DFT (r2SCAN) gives N on As's site next to Zn on Ga's site in zinc-blende GaAs (F-43m) (charge -1, C3v symmetry) an average distance between the defect N and its 3 neighbouring Ga atoms in a supercell of 64 lattice sites sampled at a single k-point of 2.032 Å and a net μ_spin of 0 μB.